DFT results

crystal, symmetry, system, functional, remark, surface energy γ [J m⁻²], experimental value
thortveitite-type indium digermanate, "C2/m, no. 12", "(1 1 0) surface, t_film = 10.6 Å", optB86b-vdW, doubtful: it includes the strain energy of another functional's geometry, 1.04, -
Mn2PdNi, "P4/mmm, no. 123", "(1 1 0) surface, t_film = 8.1 Å", vdW-DF-C09, doubtful: it includes the strain energy of another functional's geometry, 2.27, -
wurtzite magnesium telluride, -, "(11-20) surface, t_film = 6.9 Å", DFT-r2SCAN, doubtful: it includes the strain energy of another functional's geometry, 0.38, -
RuIr, "P4/mmm, no. 123", "(1 1 0) surface, t_film = 5.7 Å", DFT-PBE, doubtful: it includes the strain energy of another functional's geometry, 3.19, -
burnt lime, -, "(0 0 1) surface, t_film = 9.7 Å", rigid-ion Morse (force field), -, 0.81, CaO (Fm-3m): mean surface energy = 1.31 J/m² (heat of solution)
ordered ZnSe0.5Te0.5, "P3m1, no. 156", "(11-20) surface, t_film = 4.1 Å", PET-MAD-S 1.6 (machine-learned potential), -, 0.28, -
cubic strontium disilicide, -, "(0 0 1) surface, t_film = 8.1 Å", DFT-r2SCAN, -, 0.93, -
L10 NiFe, P4/mmm, "(101) surface, 12.3 Å film", DFT-PBE, -, 2.13, -
cubic zirconium(III) nitride, -, "(1 1 0) surface, t_film = 4.8 Å", AM05, doubtful: it includes the strain energy of another functional's geometry, 3.02, -
PTaC2, "R3m, no. 160", "(11-20) surface, t_film = 12.1 Å", r2SCAN+SOC, doubtful: it includes the strain energy of another functional's geometry, 0.88, -
SnGeSTe, "R3m, no. 160", "(11-20) surface, t_film = 8.2 Å", PET-OMAD-S (machine-learned potential), -, 0.27, -
shcherbinaite (divanadium pentoxide), -, "(0 1 0) surface, t_film = 5.8 Å", DFT-PBEsol, -, 0.71, -